RPBE//r²SCAN+rVV10 predicts that the reaction HCl(g) → HCl(surface, split or whole) on rearranged form of hydroxylated tetragonal SrTiO3(001), SrO-ended, with OH that bridge two Sr and lattice OH, after adsorbing 5.0 HCl per nm² (1.21 nm² cell) (remark: not checked against measurements; a rebuilt layer, which a real surface needn't reach) has a mean reaction energy (from zero up to this coverage) of -1.35 eV and a mean reaction energy (from 3.3 per nm² up to this coverage) of -1.35 eV.